Simulation summary

Formula & System & Theory & Remark & Zn 1s binding energy shift in the initial-state approximation, relative to the Zn mean in the pristine film [eV] & Initial-state Zn 1s core-level binding energy shift relative to the same atom in the defect-free structure [eV] \\
\hline
InGaZnO$_4$ (amorphous, quench rate = 270 K/ps) & Zn atom (bonded to 4 O; 3.15 Å from the defect) at an O vacancy (charge +2; the missing O was bonded to 2 In and 2 Zn; nearest metals In at 2.4 Å, Zn at 2.4 Å, In at 2.4 Å, Zn at 2.5 Å and Zn at 3.2 Å) & r²SCAN & not checked against measurements; a learned potential made the glass; without the cell's charged background, about 0.2 eV higher per unit of positive charge; with the core hole its sign may differ & 0.23 & 0.22 \\